Calculated properties

Task: estimate the DFT-r2SCAN result for an O atom (bonded to 2 Ga and 1 Zn; 2.67 Å from the defect) at an O vacancy (charge +2; the missing O was bonded to 3 Ga; nearest metals Ga at 2.5 Å, Ga at 3.3 Å, Zn at 3.3 Å, Zn at 3.4 Å and Ga at 3.5 Å) in amorphous Ga-Zn mixed oxide with a molar Ga-to-Zn ratio of 2:1 (remark: not checked against measurements; a learned potential made the glass; includes a lasting rearrangement of the glass; without the cell's charged background, about 0.2 eV higher per unit of positive charge; with the core hole its sign may differ).
Answer: initial-state O 1s core-level shift (CLS) from the mean O binding energy in the defect-free film 0.19 eV and O 1s binding energy shift without final-state effects, relative to the same atom in the absence of the defect 0.17 eV

Q: What does DFT-r2SCAN give for an O atom (neighbours Ga at 1.83 Å (which has 4 O), Ga at 1.86 Å (4 O), Zn at 2.03 Å (4 O)) in amorphous Ga-Zn oxide (Ga:Zn = 1:1) (defect-free, quenched sample 6) (remark: not checked against measurements; a learned potential made the glass)?
A: The initial-state O 1s core-level shift (CLS) from the mean O binding energy in the defect-free film is -0.08 eV.

Q: What does DFT-r2SCAN give for an O atom (bonded to 1 In, 1 Ga and 2 Zn; 3.69 Å from the defect) at an O vacancy holding two H (charge 0; as two H on metals; the missing O was bonded to 2 In and 2 Zn; nearest metals In at 2.0 Å, Zn at 2.1 Å, Zn at 2.2 Å, In at 2.9 Å and Ga at 3.1 Å) in amorphous multicomponent oxide with In, Ga and Zn cations in a mole ratio of 1:1:4 (remark: not checked against measurements; a learned potential made the glass; with the core hole its sign may differ)?
A: The initial-state O 1s core-level shift (CLS) from the mean O binding energy in the defect-free film is 0.16 eV and the O 1s binding energy shift without final-state effects, relative to the same atom in the absence of the defect is 0.07 eV.

Task: estimate the DFT-r2SCAN result for an O atom (bonded to 2 In and 1 Ga; 3.32 Å from the defect) at interstitial H (charge -1; as H on metal; nearest metals In at 1.9 Å, In at 2.1 Å, Ga at 2.8 Å, In at 3.0 Å and Ga at 3.0 Å) in amorphous multicomponent oxide with In, Ga and Zn cations in a mole ratio of 1:4:1 (remark: not checked against measurements; a learned potential made the glass; usually not the lowest form at this charge; without the cell's charged background, about 0.2 eV higher per unit of positive charge; with the core hole its sign may differ).
Answer: initial-state O 1s core-level shift (CLS) from the mean O binding energy in the defect-free film -0.02 eV and O 1s binding energy shift without final-state effects, relative to the same atom in the absence of the defect -0.04 eV

Q: What does DFT-r2SCAN give for an O atom (bonded to 1 Ga and 3 Zn; 3.38 Å from the defect) at interstitial H (charge +1; as a hydroxyl; nearest metals Ga at 2.5 Å, Ga at 2.6 Å, Ga at 2.6 Å, Zn at 2.7 Å and In at 2.8 Å) in amorphous multicomponent oxide with In, Ga and Zn cations in a mole ratio of 2:3:1 (remark: not checked against measurements; a learned potential made the glass; without the cell's charged background, about 0.2 eV higher per unit of positive charge; with the core hole its sign may differ)?
A: The initial-state O 1s core-level shift (CLS) from the mean O binding energy in the defect-free film is 0.50 eV and the O 1s binding energy shift without final-state effects, relative to the same atom in the absence of the defect is 0.07 eV.

Task: estimate the DFT-r2SCAN result for an O atom (bonded to 1 Ga and 3 Zn; 3.43 Å from the defect) at an O vacancy with one H 3.4 Å away (charge -1; as H on metal; the missing O was bonded to 3 In and 1 Ga; the metals nearest to the vacant site are Ga at 1.5 Å, Zn at 1.9 Å, Ga at 2.2 Å, Zn at 3.2 Å and Ga at 3.3 Å) in non-crystalline InGaZnO4 (remark: not checked against measurements; a learned potential made the glass; metals trap two of the electrons, and in HSE06 such forms are almost never as stable as charge +1; without the cell's charged background, about 0.2 eV higher per unit of positive charge; with the core hole its sign may differ).
Answer: initial-state O 1s core-level shift (CLS) from the mean O binding energy in the defect-free film -0.30 eV and O 1s binding energy shift without final-state effects, relative to the same atom in the absence of the defect -0.26 eV

Task: estimate the DFT-r2SCAN result for an O atom (bonded to 1 In and 2 Ga; 3.80 Å from the defect) at an O vacancy with one H 3.6 Å away (charge -1; as H on metal; the missing O was bonded to 1 In and 2 Ga; the metals nearest to the vacant site are In at 1.5 Å, Ga at 1.7 Å, In at 2.5 Å, Ga at 3.0 Å and Ga at 3.3 Å) in amorphous In-Ga mixed oxide with a molar In-to-Ga ratio of 1:2 (remark: not checked against measurements; a learned potential made the glass; metals trap two of the electrons, and in HSE06 such forms are almost never as stable as charge +1; without the cell's charged background, about 0.2 eV higher per unit of positive charge; with the core hole its sign may differ).
Answer: initial-state O 1s core-level shift (CLS) from the mean O binding energy in the defect-free film -0.27 eV and O 1s binding energy shift without final-state effects, relative to the same atom in the absence of the defect -0.44 eV

Q: What does DFT-r2SCAN give for an O atom (bonded to 2 In and 2 Zn; 2.19 Å from the defect) at an O vacancy (charge +2; the missing O was bonded to 1 In and 4 Zn; nearest metals Zn at 2.0 Å, Zn at 2.1 Å, Zn at 2.3 Å, In at 2.4 Å and Zn at 3.0 Å) in amorphous In-Zn mixed oxide with a molar In-to-Zn ratio of 1:3 (remark: not checked against measurements; a learned potential made the glass; includes a lasting rearrangement of the glass; without the cell's charged background, about 0.2 eV higher per unit of positive charge; with the core hole its sign may differ)?
A: The initial-state O 1s core-level shift (CLS) from the mean O binding energy in the defect-free film is 0.48 eV and the O 1s binding energy shift without final-state effects, relative to the same atom in the absence of the defect is 0.14 eV.

Task: estimate the DFT-r2SCAN result for an O atom (bonded to 4 In; 2.87 Å from the defect) at interstitial H (charge +1; as a hydroxyl; nearest metals In at 2.6 Å, In at 2.6 Å, In at 2.6 Å, In at 2.8 Å and In at 3.2 Å) in amorphous In-Ga mixed oxide with a molar In-to-Ga ratio of 3:1 (remark: not checked against measurements; a learned potential made the glass; includes a lasting rearrangement of the glass; without the cell's charged background, about 0.2 eV higher per unit of positive charge; with the core hole its sign may differ).
Answer: initial-state O 1s core-level shift (CLS) from the mean O binding energy in the defect-free film 0.29 eV and O 1s binding energy shift without final-state effects, relative to the same atom in the absence of the defect 0.24 eV

Q: What does DFT-r2SCAN give for an O atom (bonded to 1 Ga and 3 Zn; 2.44 Å from the defect) at an O vacancy holding one H (charge -1; as H on metal; the missing O was bonded to 5 Zn; nearest metals Zn at 2.0 Å, Zn at 2.0 Å, Zn at 2.2 Å, Zn at 2.4 Å and Zn at 2.5 Å) in amorphous Ga-Zn oxide (Ga:Zn = 1:5) (remark: not checked against measurements; a learned potential made the glass; it may ionize in a larger cell; metals trap two of the electrons, and in HSE06 such forms are almost never as stable as charge +1; without the cell's charged background, about 0.2 eV higher per unit of positive charge; with the core hole its sign may differ)?
A: The initial-state O 1s core-level shift (CLS) from the mean O binding energy in the defect-free film is 0.34 eV and the O 1s binding energy shift without final-state effects, relative to the same atom in the absence of the defect is -0.08 eV.

Q: What does DFT-r2SCAN give for an O atom (bonded to 4 In; to 3 In without the defect; 2.66 Å from the defect) at interstitial H (charge -1; as a hydroxyl; nearest metals In at 2.5 Å, In at 2.6 Å, In at 2.6 Å, In at 2.8 Å and In at 2.9 Å) in amorphous In-Zn oxide (In:Zn = 5:1) (remark: not checked against measurements; a learned potential made the glass; it may ionize in a larger cell; metals trap two of the electrons, and in HSE06 such forms are almost never as stable as charge +1; without the cell's charged background, about 0.2 eV higher per unit of positive charge; with the core hole its sign may differ)?
A: The initial-state O 1s core-level shift (CLS) from the mean O binding energy in the defect-free film is -0.40 eV and the O 1s binding energy shift without final-state effects, relative to the same atom in the absence of the defect is -0.02 eV.

Q: What does DFT-r2SCAN give for an O atom (bonded to 3 Ga; 2.57 Å from the defect) at an O vacancy holding one H (charge -1; as H on metal; the missing O was bonded to 3 Ga; nearest metals Ga at 1.7 Å, Ga at 1.8 Å, Ga at 2.2 Å, In at 3.2 Å and Ga at 3.4 Å) in amorphous In-Ga mixed oxide with a molar In-to-Ga ratio of 1:5 (remark: not checked against measurements; a learned potential made the glass; metals trap two of the electrons, and in HSE06 such forms are almost never as stable as charge +1; without the cell's charged background, about 0.2 eV higher per unit of positive charge; with the core hole its sign may differ)?
A: The initial-state O 1s core-level shift (CLS) from the mean O binding energy in the defect-free film is 0.14 eV and the O 1s binding energy shift without final-state effects, relative to the same atom in the absence of the defect is -0.01 eV.

Task: estimate the DFT-r2SCAN result for an O atom (bonded to 3 In and 1 Ga; 3.78 Å from the defect) at an O vacancy holding one H (charge +1; as H on metal; the missing O was bonded to 2 In and 1 Ga; nearest metals Ga at 1.9 Å, In at 2.3 Å, In at 2.6 Å, In at 3.2 Å and In at 3.4 Å) in amorphous In-Ga mixed oxide with a molar In-to-Ga ratio of 2:1 (remark: not checked against measurements; a learned potential made the glass; without the cell's charged background, about 0.2 eV higher per unit of positive charge; with the core hole its sign may differ).
Answer: initial-state O 1s core-level shift (CLS) from the mean O binding energy in the defect-free film 0.72 eV and O 1s binding energy shift without final-state effects, relative to the same atom in the absence of the defect 0.00 eV

Q: What does DFT-r2SCAN give for an O atom (bonded to 1 In and 3 Zn; 3.18 Å from the defect) at an O vacancy (charge +2; the missing O was bonded to 2 In and 2 Zn; nearest metals Zn at 2.2 Å, Zn at 2.7 Å, In at 2.8 Å, In at 3.0 Å and Zn at 3.1 Å) in amorphous In-Zn mixed oxide with a molar In-to-Zn ratio of 1:2 (remark: not checked against measurements; a learned potential made the glass; without the cell's charged background, about 0.2 eV higher per unit of positive charge; with the core hole its sign may differ)?
A: The initial-state O 1s core-level shift (CLS) from the mean O binding energy in the defect-free film is -0.23 eV and the O 1s binding energy shift without final-state effects, relative to the same atom in the absence of the defect is 0.12 eV.

Q: What does DFT-r2SCAN give for an O atom (bonded to 1 In, 2 Ga and 2 Zn; to 1 In, 1 Ga and 2 Zn without the defect; 2.32 Å from the defect) at an O vacancy (charge +2; the missing O was bonded to 2 Ga and 1 Zn; nearest metals Ga at 2.0 Å, Zn at 2.2 Å, Ga at 2.2 Å, Ga at 2.9 Å and Ga at 2.9 Å) in amorphous multicomponent oxide with In, Ga and Zn cations in a mole ratio of 1:3:2 (remark: not checked against measurements; a learned potential made the glass; without the cell's charged background, about 0.2 eV higher per unit of positive charge; with the core hole its sign may differ)?
A: The initial-state O 1s core-level shift (CLS) from the mean O binding energy in the defect-free film is 0.37 eV and the O 1s binding energy shift without final-state effects, relative to the same atom in the absence of the defect is 0.68 eV.

Q: What does DFT-r2SCAN give for an O atom (bonded to 2 In and 1 Ga; 3.17 Å from the defect) at an O vacancy holding one H (charge +1; as H on metal; the missing O was bonded to 1 In and 2 Ga; nearest metals Ga at 1.6 Å, In at 2.2 Å, Ga at 2.8 Å, In at 3.4 Å and Ga at 3.6 Å) in amorphous In-Ga oxide (In:Ga = 1:1) (remark: not checked against measurements; a learned potential made the glass; includes a lasting rearrangement of the glass; without the cell's charged background, about 0.2 eV higher per unit of positive charge; with the core hole its sign may differ)?
A: The initial-state O 1s core-level shift (CLS) from the mean O binding energy in the defect-free film is 0.46 eV and the O 1s binding energy shift without final-state effects, relative to the same atom in the absence of the defect is 0.22 eV.

Q: What does DFT-r2SCAN give for an O atom (bonded to 2 In and 2 Zn; 3.67 Å from the defect) at an O vacancy (charge 0; the missing O was bonded to 2 In and 2 Zn; nearest metals Zn at 1.5 Å, In at 1.9 Å, In at 2.0 Å, Zn at 2.9 Å and Zn at 3.5 Å) in amorphous In-Ga-Zn oxide (In:Ga:Zn = 5:1:3) (remark: not checked against measurements; a learned potential made the glass; the structure isn't a minimum in HSE06; with the core hole its sign may differ)?
A: The initial-state O 1s core-level shift (CLS) from the mean O binding energy in the defect-free film is -0.07 eV and the O 1s binding energy shift without final-state effects, relative to the same atom in the absence of the defect is 0.02 eV.

Q: What does DFT-r2SCAN give for an O atom (bonded to 1 In and 3 Zn; 2.90 Å from the defect) at an O vacancy with one H 3.5 Å away (charge -1; as H on metal; the missing O was bonded to 1 In and 3 Zn; the metals nearest to the vacant site are In at 1.6 Å, Zn at 1.9 Å, Zn at 2.6 Å, Zn at 2.6 Å and Zn at 3.0 Å) in amorphous In-Zn mixed oxide with a molar In-to-Zn ratio of 1:5 (remark: not checked against measurements; a learned potential made the glass; metals trap two of the electrons, and in HSE06 such forms are almost never as stable as charge +1; includes a lasting rearrangement of the glass; without the cell's charged background, about 0.2 eV higher per unit of positive charge; with the core hole its sign may differ)?
A: The initial-state O 1s core-level shift (CLS) from the mean O binding energy in the defect-free film is 0.72 eV and the O 1s binding energy shift without final-state effects, relative to the same atom in the absence of the defect is 0.29 eV.

Q: What does DFT-r2SCAN give for an O atom (bonded to 2 In and 1 Zn; 2.71 Å from the defect) at an O vacancy holding one H (charge -1; as H on metal; the missing O was bonded to 3 In and 1 Zn; nearest metals In at 2.1 Å, In at 2.1 Å, Zn at 2.2 Å, In at 2.6 Å and Zn at 3.7 Å) in amorphous multicomponent oxide with In, Ga and Zn cations in a mole ratio of 10:1:1 (remark: not checked against measurements; a learned potential made the glass; it may ionize in a larger cell; metals trap two of the electrons, and in HSE06 such forms are almost never as stable as charge +1; without the cell's charged background, about 0.2 eV higher per unit of positive charge; with the core hole its sign may differ)?
A: The initial-state O 1s core-level shift (CLS) from the mean O binding energy in the defect-free film is -0.10 eV and the O 1s binding energy shift without final-state effects, relative to the same atom in the absence of the defect is 0.14 eV.

Q: What does DFT-r2SCAN give for an O atom (bonded to 2 Ga and 1 Zn; 2.86 Å from the defect) at an O vacancy with two H 2.7 and 4.2 Å away (charge +2; as one H on metal and a hydroxyl; the missing O was bonded to 3 Ga; the metals nearest to the vacant site are Ga at 2.0 Å, Ga at 2.1 Å, Ga at 2.4 Å, Ga at 2.8 Å and Ga at 3.4 Å) in amorphous Ga-Zn mixed oxide with a molar Ga-to-Zn ratio of 5:1 (remark: not checked against measurements; a learned potential made the glass; without the cell's charged background, about 0.2 eV higher per unit of positive charge; with the core hole its sign may differ)?
A: The initial-state O 1s core-level shift (CLS) from the mean O binding energy in the defect-free film is 0.51 eV and the O 1s binding energy shift without final-state effects, relative to the same atom in the absence of the defect is -0.03 eV.

Task: estimate the DFT-r2SCAN result for an O atom (bonded to 1 In, 1 Ga and 2 Zn; 2.81 Å from the defect) at an O vacancy holding one H (charge +1; as H on metal; the missing O was bonded to 2 In and 1 Ga; nearest metals Ga at 1.9 Å, In at 2.3 Å, In at 2.3 Å, Zn at 3.0 Å and In at 3.7 Å) in amorphous In-Ga-Zn oxide (In:Ga:Zn = 1:2:1) (remark: not checked against measurements; a learned potential made the glass; without the cell's charged background, about 0.2 eV higher per unit of positive charge; with the core hole its sign may differ).
Answer: initial-state O 1s core-level shift (CLS) from the mean O binding energy in the defect-free film 0.75 eV and O 1s binding energy shift without final-state effects, relative to the same atom in the absence of the defect 0.31 eV

Task: estimate the DFT-r2SCAN result for an O atom (bonded to 3 In and 1 Zn; 3.55 Å from the defect) at an O vacancy (charge +2; the missing O was bonded to 2 In and 1 Zn; nearest metals In at 2.4 Å, Zn at 2.6 Å, In at 2.8 Å, In at 3.0 Å and In at 3.1 Å) in amorphous In-Zn mixed oxide with a molar In-to-Zn ratio of 2:1 (remark: not checked against measurements; a learned potential made the glass; without the cell's charged background, about 0.2 eV higher per unit of positive charge; with the core hole its sign may differ).
Answer: initial-state O 1s core-level shift (CLS) from the mean O binding energy in the defect-free film -0.31 eV and O 1s binding energy shift without final-state effects, relative to the same atom in the absence of the defect -0.11 eV

Q: What does DFT-r2SCAN give for an O atom (bonded to 4 In; 3.96 Å from the defect) at an O vacancy (charge +2; the missing O was bonded to 2 In and 2 Zn; nearest metals Zn at 1.8 Å, In at 2.3 Å, In at 2.3 Å, Zn at 2.8 Å and Ga at 3.3 Å) in amorphous multicomponent oxide with In, Ga and Zn cations in a mole ratio of 1:1:2 (remark: not checked against measurements; a learned potential made the glass; without the cell's charged background, about 0.2 eV higher per unit of positive charge; with the core hole its sign may differ)?
A: The initial-state O 1s core-level shift (CLS) from the mean O binding energy in the defect-free film is -0.03 eV and the O 1s binding energy shift without final-state effects, relative to the same atom in the absence of the defect is -0.16 eV.

Q: What does DFT-r2SCAN give for an O atom (neighbours Ga at 1.83 Å (which has 5 O), Zn at 1.86 Å (4 O), Zn at 2.01 Å (4 O); 2.68 Å from the defect) at an O vacancy holding one H (charge -1; as H on metal; the missing O was bonded to 4 Zn; nearest metals Zn at 1.7 Å, Zn at 2.0 Å, Zn at 2.3 Å, Zn at 2.7 Å and Zn at 3.3 Å) in amorphous Ga-Zn oxide (Ga:Zn = 1:2) (remark: not checked against measurements; a learned potential made the glass; it may ionize in a larger cell; metals trap two of the electrons, and in HSE06 such forms are almost never as stable as charge +1; includes a lasting rearrangement of the glass; without the cell's charged background, about 0.2 eV higher per unit of positive charge; with the core hole its sign may differ)?
A: The initial-state O 1s core-level shift (CLS) from the mean O binding energy in the defect-free film is -0.21 eV and the O 1s binding energy shift without final-state effects, relative to the same atom in the absence of the defect is -0.65 eV.